Computed values

* Ge1 O4 Ti1 (space group I-4m2, no. 119): r2SCAN static dielectric constant 16.4
* Ag1 Al6 Cu1 Ti4 (space group C2/m, no. 12): r2SCAN near-Fermi-level density of states (DOS, window half-width ≈ 0.4 eV) 0.484 states/eV per atom
* Cu2Te2S (space group C2/m), on the lattice of Ag2Te2S: r2SCAN (remark: doubtful: a control may not isolate what it is meant to, or may not be quite as described) mean NN distance 2.456 angstrom, avg. 1NN shell distance (Cu site) 2.685 angstrom
* Cs1 I1 Li2 Te1 (space group I4mm, no. 107): PET-OMAD-S (machine-learned potential) arithmetic mean of the Voigt and Reuss shear moduli 8.68 GPa, E$_{VRH}$ 21.66 GPa, C$_{11}$ 31.12 GPa, C$_{12}$ 4.17 GPa, C$_{13}$ 8.99 GPa, C$_{33}$ 22.73 GPa
* In1 Pt2 Zn1 (space group Pmm2, no. 25): r2SCAN (remark: without LO-TO splitting) highest-frequency Γ mode without LO–TO splitting 192 1/cm
* Ga1 O6 Sc1 W1 (space group P-31c, no. 163): HSE06 lowest optical-branch frequency at the BZ center (negative for an imaginary mode) 61.96 1/cm
* Al1 Sc1 Zr2 (space group P4/mmm, no. 123): r2SCAN near-Fermi-level density of states (DOS, window half-width ≈ 0.2 eV) 1.152 states/eV per atom, avg. Fermi velocity v$_F$ 2.316 10⁵ m/s, arithmetic mean of the Voigt and Reuss shear moduli 35.76 GPa, E$_{VRH}$ 94.30 GPa, C$_{11}$ 114.1 GPa, C$_{12}$ 74.76 GPa
* In1 Pt1 Sc1 (space group P-62m, no. 189): BEEF-vdW average volume per atom 20.0 Å³/atom
* Ni1 Sc2 Tl1 (space group P4/mmm, no. 123): PBEsol+DMFT calculated E$_{gap}$ 0.00 eV
* Ba1 Ge1 Rh1 Sr1 (space group R3m, no. 160): PET-MAD-S 1.6 (machine-learned potential) lowest optical-branch frequency at the BZ center (negative for an imaginary mode) 63.59 1/cm
* Cd1 Pt1 W1 (space group P4/nmm, no. 129), +1.5% biaxial strain in the (001) plane: r2SCAN (remark: without LO-TO splitting) highest-frequency Γ mode without LO–TO splitting 207 1/cm
* BaSrW2O8 (space group I-4m2): DSH calculated lowest direct bandgap 8.415 eV
* Ni1 Sc1 Sn1 (space group F-43m, no. 216): r2SCAN C$_{44}$ 38.94 GPa, ν$_H$ 0.302, polycrystalline longitudinal elastic wave velocity v$_l$ 5.109 km s⁻¹, transverse elastic wave velocity in the polycrystal 2.723 km s⁻¹, θ$_D$ from elastic constants 337.8 K
* Ag2 Ba1 S2 Se1 Sr1 (space group Cm, no. 8): r2SCAN average bond length from Ba to its 9 closest atoms 3.331 angstrom, average bond length from Sr to its 9 closest atoms 3.247 angstrom
* Hf1 Pt2 Se5 Te1 (space group Cm, no. 8): r²SCAN+SOC (remark: doubtful) effective mass of electrons 0.83 mₑ
* Hf1 Se1 (space group F-43m, no. 216): MS-PBEl enthalpy of formation -0.28 eV atom⁻¹
* F2 Se1 Sr2 (space group I4/mmm, no. 139), on the lattice of Ba2SeF2: ωB97X calculated lowest direct bandgap 7.185 eV
* K2CdBr2Cl2 (space group C2/m), -2.25% biaxial strain in the (001) plane: HSE06 a 14.36 angstrom, b lattice parameter 4.090 angstrom, c 8.376 angstrom, ρ 3.262 g/cm^3, mean NN distance 2.835 angstrom, shortest Br–neighbor distance in the first coordination shell 2.842 angstrom
* As1 Bi2 Sb5 Ti4 (space group Amm2, no. 38), +1.2% biaxial strain in the (010) plane: r2SCAN average volume per atom 22.1 Å³/atom
* At3 Cs1 K1 Rb1 (space group C2/m, no. 12): optB88-vdW average volume per atom 53.7 Å³/atom
* LaCuSb (space group P-6m2): r2SCAN near-Fermi-level density of states (DOS, window half-width ≈ 0.2 eV) 0.719 states/eV per atom, avg. Fermi velocity v$_F$ 3.279 10⁵ m/s, free-carrier plasma energy averaged over all directions 3.185 eV, intraband plasma energy for polarisation parallel to the basal plane 3.337 eV, c-axis Drude plasma frequency 2.858 eV, (ρλ)_avg over directions 18.51 10⁻¹⁶ Ω m²
* Ge1 Si1 Sn2 (space group Cm, no. 8): MACE-MPA-0 (machine-learned potential) polycrystalline longitudinal elastic wave velocity v$_l$ 3.846 km s⁻¹, transverse elastic wave velocity in the polycrystal 1.792 km s⁻¹, θ$_D$ from elastic constants 193.5 K
* Ba1 Hg1 In3 (space group I-4m2, no. 119): MACE-MPA-0 (machine-learned potential) arithmetic mean of the Voigt and Reuss shear moduli 13.75 GPa, E$_{VRH}$ 36.06 GPa, C$_{11}$ 43.29 GPa, C$_{12}$ 20.77 GPa, C$_{13}$ 27.70 GPa, C$_{33}$ 50.33 GPa
* RbAuS (space group P-6m2): LDA calculated E$_{gap}$ 0.00 eV